First-principles data

CdI2-type nickel dioxide, under uniaxial strain of +0.75% in the [11̄00] direction by DSH → calculated smallest direct gap 2.759 eV
CdSiP2 (I-42d), +2% biaxial strain in the (100) plane by LDA → calculated smallest direct gap 1.367 eV [experiment: unstrained CdSiP2 (chalcopyrite, I-42d): smallest direct gap = 2.71 eV (90 K, thermoreflectance)]